DFT results

gas-phase reaction WOCl4 + H2O → WOCl3(OH) + HCl
functional: transition-state theory on ωB97M-V//PBE0-D3(BJ)
remark: not checked against measurements; the barrier from the reactants' complex may be much higher
log10 of the rate per molecule in s⁻¹ under 100 Pa of the co-reactant (200 °C): 0.6
log10 of the rate per molecule in s⁻¹ under 100 Pa of the co-reactant (300 °C): 1.0
log10 of the rate per molecule in s⁻¹ under 100 Pa of the co-reactant (400 °C): 1.3

Sb_Si substitutional defect at the (110) twin boundary in MnP-type NiSi, one solute atom per 0.68 nm²
functional: DFT (r2SCAN)
remark: not checked against measurements; the fracture surfaces are metastable
Rice-Wang change in the work of separation per solute atom (negative if embrittling) (solute at its most stable site on either fracture surface): -2.10 eV
change in the work of separation per area (solute at its most stable site on either fracture surface): -0.49 J/m²
free-surface segregation energy from a substitutional site in bulk NiSi (negative if bound) (solute at its most stable site on either fracture surface): -2.32 eV

β-Si3N4, Si on the N site, in its lowest form at each charge
functional: hybrid DFT (HSE06)
remark: not checked against measurements
transition level above valence band (+2/+1): 0.22 eV
pressure coefficient of the transition level's height above the valence band (+2/+1): 4 meV/GPa
pressure coefficient of the transition level's depth below the conduction band (+2/+1): 9 meV/GPa

SiH4 adsorbed on bare MgO(100), coverage 0.71 per nm², intact
functional: RPBE-D3//r2SCAN+rVV10
remark: not checked against measurements
adsorption energy (negative if bound): -0.45 eV

amorphous InGaZnO4 (a-InGaZnO4), Zn atom (with a share of the trapped electrons; neighbours O at 1.96, 1.98 and 2.18 Å; nearest metal In at 2.78 Å; 4.15 Å from the defect) at interstitial H (charge -1; as a hydroxyl; nearest metals Zn at 2.4 Å, Ga at 2.5 Å, Ga at 2.7 Å, Zn at 2.9 Å and Zn at 2.9 Å)
functional: LAK ΔSCF on r2SCAN geometries
remark: not checked against measurements; a learned potential made the glass; it may ionize in a larger cell; metals trap two of the electrons, and in HSE06 such forms are almost never as stable as charge +1; without the cell's charged background, about 0.2 eV higher per unit of positive charge
core-level Zn 2p binding-energy shift (relative to its element's mean in the defect-free film): -0.53 eV

the gas-phase dissociative electron attachment e⁻ + NHiPr → NiPr + H⁻, parent molecule: isopropylaminyl radical
functional: CCSD(T)//ωB97X-D3(BJ)
remark: not checked against measurements
thermochemical threshold energy at 0 K: 2.91 eV

the reaction CH3NC(CH3)NCH2* → CH3NC(CH3)NCH* + H* on Ru(10-11)
functional: rev-vdW-DF2
C-H distance in the transition state (breaking bond): 1.56 Å
magnitude of the transition state's imaginary frequency (rigid slab): 841 cm-1
net Bader charge on the adsorbate in the transition state: -0.67 e
zero-point correction to the forward barrier: -0.10 eV

gaseous V(SiH3)Cl3, name: trichloro(silyl)vanadium
functional: PBE0-D3(BJ)//ωB97X-D3(BJ)
remark: not checked against measurements
vertical ionization energy: 8.86 eV
adiabatic ionization energy (the cation is rearranged): 7.47 eV
vertical electron affinity: 2.92 eV
adiabatic electron affinity: 3.55 eV
anion vertical detachment energy: 3.98 eV

first transition state in the aqueous cleavage of the In-O bond of In(OH)F(H2O)-OIn(OH)2(H2O) (a cluster model of In2O3) by H2O2 (keeping its O-O bond), 3 further explicit waters, etchant at 1 mol/L, a path on which the metal first binds the new group; at this point: In-O forms
functional: ωB97M-V/SMD//B3LYP-D4
In-O Wiberg bond order (bond to the leaving group): 0.41
intrinsic atomic orbital charge on the central In: 1.62 e
intrinsic atomic orbital charge on the leaving O: -0.89 e
In-O Wiberg bond order (forming bond): 0.06

surface reaction SiCH2CHCH2* → CH2CHCH2* + Si* on the Si-terminated CoSi2(111) surface
functional: rev-vdW-DF2
remark: this method missed its lab check
activation barrier from the adsorbed reactant: 0.55 eV

bare W(100) surface, one impact of a neutral 8 eV He atom, incident along the normal, on a line that passes 0.81 Å from W at the top and 1.67 Å from W 1.5 Å below the top, slab at 0 K, at the moment of the greatest force on the projectile
functional: PBEsol on r2SCAN geometries
remark: not checked against measurements; one trajectory, not a mean
potential energy (relative to the slab at rest and the projectile far away): 5.46 eV

F atom elimination from SnF2(NH2)2 upon gas-phase electron capture to leave the SnF(NH2)2⁻ anion
functional: B2GP-PLYP-D3(BJ)//ωB97X-D3(BJ)
remark: not checked against measurements
thermochemical threshold energy at 0 K: 2.25 eV

one Hf atom on a free-standing 1H-WS2 monolayer with an S tetravacancy, two adjacent sites vacant in both the top and bottom faces
functional: HSE06+rVV10 on r2SCAN+rVV10 geometries
remark: the same calculation in r2SCAN+rVV10 missed its lab check
binding energy (at its deepest site, against the free atom, positive if bound): 6.86 eV
energy relative to the free atom (at the transition state for passing through): -3.45 eV
energy relative to an adatom on the pristine sheet (at its deepest site): -4.87 eV
energy relative to an adatom on the pristine sheet (at the transition state for passing through): -1.46 eV

Rh thermal ALD on Rh(111) with CpRh(cod) as precursor and H2 as co-reactant, doses: 10 Pa for 2 s then 100 Pa for 10 s, with 5 s purges, cod: 1,5-cyclooctadiene
functional: a mean-field microkinetic model on rev-vdW-DF2 (worse than guessing on published processes)
remark: this model missed its lab check; the model has no sink for the precursor's carbon, so any that stays limits growth; no growth of Rh, with solid C favoured; that may be false, as this functional puts deposition too far uphill
net Rh growth per cycle (200 °C): 0.091 atoms/nm²

monoclinic HfO2, defect pair of an Al-for-Hf substitution and an interstitial H atom, net spin 1 μB at charge -1 and 0 μB at charge -2, in a metastable form at charge -1
functional: HSE06 + one-dimensional multiphonon theory
remark: one charge is never the lowest (negative U); it has rearranged away from the named sites; one vibration describes it poorly; the host also self-traps holes; from an extrapolated curve; other routes probably dominate; near or past the s-wave limit, so it only shows fast capture; depends on where the coupling is taken; such values missed their lab check badly, and real capture can be far faster
direct multiphonon capture cross-section at 300 K (hole capture at charge -2): 1.6e-16 cm²
direct multiphonon capture cross-section at 150 K (hole capture at charge -2): 1.1e-16 cm²
direct multiphonon capture cross-section at 450 K (hole capture at charge -2): 3.2e-16 cm²
direct multiphonon capture coefficient at 300 K (hole capture at charge -2): 1e-09 cm³/s
activation energy of the capture cross-section near 300 K (hole capture at charge -2): 0.04 eV

p-OSG (SiCOH) with 2 CH3 per 3 Si (cell composition Si27C18O45H54), reaction Si-CH3 + H2 → Si-H + CH4 of one molecule with one Si-CH3 bond, at one 1.84 Å bond picked as typical, with the attacked Si bonded to 3 O and 1 C, and the leaving C to 3 H and 1 Si at angles of 111°, 111° and 112° to the bond
functional: rev-vdW-DF2 on r2SCAN+rVV10 geometries
remark: not checked against measurements; the glass is a bond-switching model
energy of the molecule beside the bond before it reacts (relative to the free gas and the empty glass): -0.06 eV

the gas-phase reaction GaCl2(OtBu) → GaCl2 + OtBu
functional: a collision-limit estimate on r2SCAN-D4//PBE0-D3(BJ)
remark: not checked against measurements
log10 of an upper bound on the high-pressure rate constant in s⁻¹ (200 °C): -18.1
log10 of an upper bound on the high-pressure rate constant in s⁻¹ (300 °C): -11.5
log10 of an upper bound on the high-pressure rate constant in s⁻¹ (400 °C): -6.8

cassiterite (SnO2), Mg-for-Sn substitution, charge -2, no free-carrier scattering, 1e20 defects/cm³, averaged over directions
functional: HSE06 (partly with r2SCAN force constants) + T-matrix and Boltzmann transport
remark: the same calculation in r2SCAN missed its lab check on dopants that give free carriers; the defect's scattering is probably a little low
lattice thermal conductivity at 300 K (with only the defect's force-constant change): 37.5 W/(m K)

aqueous [MnCl2(H2O)4]⁺/[MnCl2(H2O)4] redox couple
functional: PBE0-D3(BJ)/SMD//B3LYP-D4 with no outer waters and a literature proton hydration energy
remark: the same calculation in ωB97M-V/SMD missed its lab check; the method's mean absolute error on like measurements is 0.38 V
standard reduction potential vs SHE: 1.46 V

gaseous HCOCl, name: formyl chloride
functional: ωB97M-V//ωB97X-D3(BJ)
change in the cation's energy on relaxing from the neutral's geometry: -0.19 eV

Ce-doped t-Hf0.25Zr0.75O2 (P42/nmc, 6.25% Ce on cation sites), stress-free, one quasi-random Zr23Hf7Ce2O64 cell
functional: hybrid DFT (HSE06)
remark: not checked against measurements
mean optical permittivity: 4.74

NbNiB (space group Cmcm), r2SCAN structure, axes c < a < b
functional: PBEsol + Boltzmann transport with a constant mean free path
remark: the same calculation in r2SCAN missed its lab check; the mean Hall coefficient's sign depends on the scattering that is assumed; so anisotropic that a polycrystal's value can lie far from the mean
ordinary weak-field Hall coefficient at 295 K (negative if electron-like) (field along a): -0.847 ×10⁻¹⁰ m³/C
ordinary weak-field Hall coefficient at 295 K (negative if electron-like) (field along b): 3.16 ×10⁻¹⁰ m³/C
ordinary weak-field Hall coefficient at 295 K (negative if electron-like) (field along c): -2.03 ×10⁻¹⁰ m³/C
ordinary weak-field Hall coefficient at 295 K (negative if electron-like) (averaged over directions): 0.096 ×10⁻¹⁰ m³/C

bare β-Ga2O3(010), ligand transfer O* + NbF5 → O-NbF4* + F*, which hands F to a top Ga atom (originally bonded to 3 O), 1.37 nm² cell
functional: rev-vdW-DF2//r2SCAN+rVV10
remark: not checked against measurements; a higher saddle may lie on the way; a ligand has nearly transferred in the adsorbed state; the saddle may be that of another motion; the surface is metastable, as it has a lower form
activation barrier (from the adsorbed state): 0.15 eV

layer-ordered wurtzite AlN with Sc on 50% of cation sites, all in every second (0001) cation layer, stress-free, Al24Sc24N48 cell
functional: hybrid DFT (HSE06)
remark: the same calculation in r2SCAN+rVV10 missed its lab check; functionals disagree widely
electromechanical coupling kt²: 15.2 %

indium zinc oxide (amorphous, 2 In per 1 Zn), Zn atom (bonded to 4 O; 3.13 Å from the defect) at interstitial H (charge +1; as a hydroxyl; nearest metals Zn at 2.4 Å, Zn at 2.5 Å, In at 2.6 Å, In at 2.7 Å and In at 2.9 Å)
functional: HSE06 on r2SCAN geometries
remark: such values missed their lab check; a learned potential made the glass
quadrupole coupling C_Q of ⁶⁷Zn: 17.5 MHz

gallium zinc oxide (amorphous, 2 Ga per 1 Zn), O atom (bonded to 2 Ga and 2 Zn; 3.15 Å from the defect) at interstitial H (charge +1; as a hydroxyl; nearest metals Ga at 2.4 Å, Zn at 2.5 Å, Zn at 2.5 Å, Ga at 2.7 Å and Ga at 2.8 Å)
functional: DFT (r2SCAN)
remark: not checked against measurements; a learned potential made the glass; without the cell's charged background, about 0.2 eV higher per unit of positive charge; with the core hole its sign may differ
initial-state O 1s binding-energy shift (relative to its element's mean in the defect-free film): 0.43 eV
initial-state O 1s binding-energy shift (relative to the same atom without the defect): 0.32 eV

Ru on W's site in free-standing monolayer 2H-WS2
functional: hybrid DFT (HSE06)
remark: a hybrid suits the metal reservoir poorly; a lower bound, as the guest's own compounds aren't counted; not checked against measurements
formation energy when neutral (W-rich, with Ru from hcp Ru): 2.75 eV
formation energy when neutral (S-rich, with Ru from hcp Ru): 0.01 eV

Ir (space group Fm-3m), in tension along [210], other stresses relaxed
functional: DFT (r2SCAN)
remark: past the first instability in r2SCAN
lowest phonon frequency (over a small supercell's wavevectors without the translations, negative if imaginary, at 8.8% tensile strain): -0.71 THz

gas-phase reaction SiMe3(OiPr) → SiMe3 + OiPr
functional: PBE0-D3(BJ)
remark: not checked against measurements
bond dissociation enthalpy at 298 K: 468.1 kJ/mol
reaction entropy at 298 K and 1 bar: 184 J/(mol K)

thermal TiSi ALD (TiI4 → SiH2I2) on the Si-terminated (210) face of TiSi (axis convention b < c < a), doses: 10 Pa for 2 s then 100 Pa for 10 s, with 5 s purges
functional: a mean-field microkinetic model on RPBE//rev-vdW-DF2 (worse than guessing on published processes)
remark: this model missed its lab check; some by-products' volatility is assumed; no growth of TiSi; that may be false, as this functional puts deposition too far uphill
net Si growth per cycle (100 °C): 0.00 atoms/nm²
net Ti growth per cycle (100 °C): 0.00 atoms/nm²
net Si growth per cycle (200 °C): 0.00 atoms/nm²
net Ti growth per cycle (200 °C): 0.00 atoms/nm²
net Si growth per cycle (300 °C): 0.00 atoms/nm²
net Ti growth per cycle (300 °C): 0.00 atoms/nm²

Rb2Au3 (space group Immm), r2SCAN structure, axes a < b < c
functional: HSE06 + Boltzmann transport with a constant mean free path
remark: the same calculation in r2SCAN missed its lab check; so anisotropic that a polycrystal's value can lie far from the mean
apparent carrier density from the size of the mean Hall coefficient at 295 K: 1.53 ×10²² cm⁻³
Hall mobility at 295 K per nm of mean free path: 1.35 cm²/(V s)

the gas-phase dissociative ionization e⁻ + GaH(OH)2 → Ga(OH)2⁺ + H + 2 e⁻
functional: r2SCAN-D4//ωB97X-D3(BJ)
remark: not checked against measurements
thermochemical threshold energy at 0 K: 11.15 eV